First-principles data

Neutral zinc on the nitrogen site in zinc titanium nitride (ZnTiN2) (space group I-42d) (40-atom cell) was studied in r2SCAN+D3(BJ)-ATM, where its calculated widest gap near the Fermi level equals 1.749 eV and its calculated gap between filled and empty levels equals 0.000 eV.

Within vdW-DF3-opt1, the (001) surface of Pd5Au2Zn2 (space group C2/m) (11.3 Å film) is found to have a calculated band gap of 0.00 eV.

Within hybrid DFT (HSE06), a substitutional arsenic impurity at the silicon site in Cu3Si2Sr (space group P63/mmc) (1 in 12) is found to have a density of states within about 0.4 eV of the Fermi level of 0.327 states/eV per atom.

A neutral Se vacancy (next to 3 Cr) in Cr3GaTiSe8 (space group R3m) (26-atom cell) was studied in DFT (PBEsol) (remark: doubtful: the moment doesn't fit the electron count, so bands are partly filled on this k-mesh), where its density of states within about 0.4 eV of the Fermi level equals 0.327 states/eV per atom, its spin polarisation near the Fermi level equals -1.94 %, its net spin moment of the cell equals 19.06 μB and its largest spin moment on one atom equals 3.044 μB.